Computed values

r2SCAN run on InP in F-43m, under uniaxial strain perpendicular to (110), in-plane lattice parameters fixed finished: energy relative to the unstrained structure at 18% tensile strain = 229.4 meV atom⁻¹, energy relative to the unstrained structure at 21% tensile strain = 292.9 meV atom⁻¹, energy relative to the unstrained structure at 24% tensile strain = 358.1 meV atom⁻¹, energy relative to the unstrained structure at 27% tensile strain = 423.7 meV atom⁻¹, energy relative to the unstrained structure at 30% tensile strain = 488.4 meV atom⁻¹
ωB97M-V//PBE0-D3(BJ) run on gas-phase reaction GeH3(OH) → GeH2(OH) + H finished: DH_298 (bond dissociation enthalpy) = 343.0 kJ/mol, ΔG_rxn at 298 K and 1 bar = 308 kJ/mol, ΔG_rxn at 500 K and 1 bar = 283 kJ/mol, ΔG_rxn at 700 K and 1 bar = 257 kJ/mol
r2SCAN+rVV10 run on pristine NiAl(110), H2 adsorbed, 0.92 nm² supercell finished: difference in cell dipole moment, after minus before adsorption (positive if its positive end points outward) = 0.13 e Å, change in work function upon adsorption = -0.26 eV, zero-point energy (ZPE) contribution to the adsorption energy = 0.09 eV, harmonic adsorption entropy at 250 °C and 1 bar = -105 J/(mol K)
PBE0-D3(BJ) run on gas-phase reaction AgCl(C2H4) → AgCl + C2H4 finished: R(Ag-C_LG) in the reactant, LG = leaving group = 2.251 Å, total Wiberg-Mayer bond index to the leaving ligand = 0.51, q_Bader(LG), reactant (LG = leaving group) = 0.13 e, electronic dissociation energy to frozen fragments = 127 kJ/mol
r2SCAN+rVV10 run on MFM capacitor at 0 V (ferroelectric: tetragonal P4mm PbTiO3 (001), both electrodes: Ir (001)), 17 cation planes thick, ending in TiO2, fcc Ir strained to fit the film, abrupt single-domain model, at the interface that the polarization points toward (remark: not checked against measurements) finished: O(film)–Ir(electrode) contacts per unit interface area = 13.3 per nm², minimum d(O–Ir) across the interface (film O, electrode Ir) = 2.14 Å, interatomic distance averaged over O(film)···Ir(electrode) contacts = 2.14 Å, Ti(film)–Ir(electrode) contacts per unit interface area = 26.6 per nm², minimum d(Ti–Ir) across the interface (film Ti, electrode Ir) = 2.72 Å, interatomic distance averaged over Ti(film)···Ir(electrode) contacts = 2.72 Å
transition-state theory on rev-vdW-DF2//r2SCAN+rVV10 run on amorphous SiO2 with 4.1×10¹⁴ OH/cm², reaction Ru(PhEt)(Et-chd) → Ru(PhEt)* + Et-chd (Ru(PhEt)(Et-chd) = (1-ethyl-1,4-cyclohexadiene)(ethylbenzene)ruthenium) at a full inhibitor layer of trimethoxy(propyl)silane (bound by Si(nPr)(OMe)3 + H* → SiC5H13O2* + CH4O; 2.8 per nm²), less one molecule per cell,, surface cell area 1.45 nm², p = 10 Pa (remark: not checked against measurements; no saddle was found; one patch of a glass that a learned potential made; the products lie above the transition state; the slab has a lower form; with estimated vibrations) finished: log10 of the net turnover frequency in s⁻¹ at 150 °C, neglecting competing reactions = -28.6, log10 of the net turnover frequency in s⁻¹ at 250 °C, neglecting competing reactions = -22.4, log10 of the net turnover frequency in s⁻¹ at 350 °C, neglecting competing reactions = -18.1
r2SCAN+rVV10 run on adsorbed B2H6 on bare amorphous InGaZnO4, coverage 0.86 × 10¹⁴ cm⁻², molecular state (remark: not checked against measurements; one small patch, and a learned potential made the glass; at best metastable, as a reacted form is lower in r2SCAN+rVV10) finished: E_ads (negative for stable adsorption) = -0.77 eV
r2SCAN+rVV10 run on H-covered Si0.5Ge0.5(100) surface (2×1, 1 H on each dimer atom), etch step (*Ge)(*GeH)(*Si)Si(OH) + H2O(g) + H2O(g) → (*GeH)(*Si)Si(OH)2 + *GeH + H2O(g) (H2O breaking the Si-Ge back bond, with a second H2O as the proton's relay), scission of the 2.40 Å bond at the Si center initially coordinated by one O (1.66 Å), one Si (2.36 Å) and two Ge (2.40, 2.47 Å), 1.22 nm² cell (remark: its k-points omit Γ, so the gap may be too wide; one random arrangement of the alloy) finished: slab HOMO energy vs. vacuum before the reaction step = -4.92 eV, lowest unoccupied level of the slab relative to the vacuum level before reaction = -3.29 eV, highest occupied energy level of the slab relative to vacuum after the reaction step and removal of any gaseous product = -4.96 eV
DD-PBE0 on HSE06 geometries run on monoclinic Ga2O3, oxygen-oxygen pair (O(i)–O(i)), charge -1, spin 1/2, about Ci symmetry, nucleus: Ga with 5 O at 1.84 to 1.98 Å, 1.97 Å from the atom with the most spin, mean of 2 alike (remark: this charge is never the stable one; the isotropic part lacks core polarization) finished: isotropic hyperfine parameter a(⁶⁹Ga) = -33.2 MHz, b(⁶⁹Ga) (axial hf term, A∥ = a + 2b) = -0.67 MHz
PBEsol on r2SCAN geometries run on Al in Fm-3m, Al vacancy at the top of the slip by 1/6[11-2] on (111) (remark: not checked against measurements) finished: ΔE_seg (site adjacent to the fault plane, nearest position, negative = segregation favored) = -0.035 eV
ωB97M-V/C-PCM//B3LYP-D4 run on the aqueous cleavage of the Si-N bond of Si(OH)3-N(CH3)2 (a cluster model of SiCN) by water (helped by H3PO4), 3 further explicit waters, etchant at 1 mol/L, associative path (remark: this method missed its lab check; the change with temperature is unreliable; ωB97M-V's Si-N barriers are far below those from measured etch rates) finished: per-bond log10 TST rate (rate in s⁻¹) for 1 M etchant at T = 80 °C = 7.3, per-bond log10 TST rate (rate in s⁻¹) for 1 M etchant at T = 160 °C = 8.3
RPBE on rescaled PBEsol geometries run on Co in Fm-3m, freestanding [100]-oriented nanowire, 0.73 nm in diameter,, 14 atoms per unit cell (remark: this method missed its lab check on elements' work functions) finished: workfunction ϕ = 3.93 eV
rev-vdW-DF2 run on N at a subsurface interstitial site of Al-terminated θ-CuAl2(001), N areal density 1.4 nm⁻², energetically preferred site in the top 2.15 Å of the solid finished: N height above the topmost atoms of the clean surface = -1.37 Å, nearest N–Al separation = 1.83 Å, Bader net atomic charge Q(N) = -2.46 e
r2SCAN+rVV10 run on CO on NH-covered TiN(111) (θ = 1 ML NH, next-layer N sites), coverage 1.08 × 10¹⁴ cm⁻², molecular state (remark: an idealized termination; a bond of the surface opens) finished: E_def(surface) = 2.83 eV, molecular deformation energy on adsorption = 0.11 eV, interaction energy between the distorted adsorbate and distorted surface = -3.51 eV, adsorption energy contribution from nonlocal vdW correlation = -0.15 eV, adsorption ΔZPE = 0.12 eV, highest harmonic vibrational frequency of the adsorbate = 2276 1/cm
r2SCAN + T-matrix and Boltzmann transport run on monoclinic HfO2, hydrogen in an interstitial position (H(i)), +1 charge state, 1 × 10²⁰ defects per cm³, excluding scattering by free carriers, isotropic average (remark: this method missed its lab check on dopants that give free carriers; the defect's scattering is probably a little low; the host's anharmonic force constants fit less well than usual) finished: phonon thermal conductivity at 200 K = 20.0 W/(m·K), phonon thermal conductivity at 400 K = 9.19 W/(m·K), phonon thermal conductivity at 600 K = 6.18 W/(m·K)
PBEsol run on ruthenium adatom on rhodium (111) (remark: functionals disagree on its spin) finished: nearest-neighbor Rh distance at the saddle point of the minimum-barrier hop = 2.33 Å, zTS − z_top(clean) for the lowest-barrier hop = 1.83 Å, Bader charge at the transition state for the most favourable hop = 0.20 e, abs(ms) of the adatom from Hirshfeld partitioning, saddle point of the lowest-barrier hop = 1.78 Bohr magnetons